Simulation summary

optB88-vdW//rev-vdW-DF2 predicts that the reaction SiHF3* → SiHF2* + F* on Mo(110) (remark: the same calculation in rev-vdW-DF2 missed its lab check; the path may rise further; it probably has a faster way to split; only an estimate, as no saddle converged) has an activation barrier from the adsorbed reactant of 0.10 eV and an energy of the transition state relative to the gas-phase reactant of -0.19 eV. RPBE//rev-vdW-DF2 gives the reaction Ir(MeCp)(cod)* → Ir(cyclo[C(CH2)CHCHCHCH])(cod)* + H* on Ir(111) (cod: 1,5-cyclooctadiene) (remark: the reactant is unbound in this method, so this means little) an activation barrier from the adsorbed reactant of 0.61 eV. optB88-vdW//rev-vdW-DF2 predicts that the formation of adsorbed cyclopentadiene and H* from cyclo[CH2CH2CHCHCH]* on Ru(10-15) (remark: the same calculation in rev-vdW-DF2 missed its lab check) has an activation barrier from the adsorbed reactant of 0.26 eV. rev-vdW-DF2 predicts that the O-transfer step from adsorbed PFO to the Rh(111) surface, PFO* → PF* + O* (remark: this method missed its lab check) has an activation barrier from the adsorbed reactant of 1.29 eV. rev-vdW-DF2 predicts that the dissociation of Mo(NH3)F3* into MoF3* and NH3* on Mo/N-terminated β-Mo2N(001) (remark: this method missed its lab check) has an activation barrier from the adsorbed reactant of 0.93 eV. optB88-vdW//rev-vdW-DF2 predicts that CH3CHCH2* dissociation to CH3CHCH* + H* over ε-TaN(10-11) with N termination (remark: the same calculation in rev-vdW-DF2 missed its lab check) has an activation barrier from the adsorbed reactant of 0.73 eV and an energy of the transition state relative to the gas-phase reactant of -1.31 eV. rev-vdW-DF2 gives I atom transfer from adsorbed SiClI3 to the Si-terminated CoSi2(111) surface, leaving SiClI2* (remark: this method missed its lab check) an activation barrier from the adsorbed reactant of 0.29 eV and an energy of the transition state relative to the gas-phase reactant of -0.41 eV.